Calculated properties

HSE06-D3(BJ)//r2SCAN+rVV10 gives the reaction O-Zr(C5H5)(NMe2)2* + H2O2 → O-Zr(C5H5)(NMe2)(OOH)* + HNMe2 (co-reactant's ligand exchange; following O-H* + ZrCp(NMe2)3 → O-Zr(C5H5)(NMe2)2* + HNMe2; the grafted Zr is bonded to one O of the surface) on SiO<sub>2</sub>(101) (α-cristobalite, 4.9 single silanols/nm²) (1.63 nm² surface cell) (remark: not checked against measurements) an initial-state adsorption energy ΔE<sub>ads</sub> (negative if energetically favourable) of -0.26 eV, a reaction energy from separated reactants to separated products of -0.69 eV, an E(separated products) − E(separated reactants) at the best site found of -0.87 eV, an energy of the adsorbed products relative to the separated reactants, prior to desorption of -1.18 eV and a desorption energy of the gas-phase product of 0.50 eV.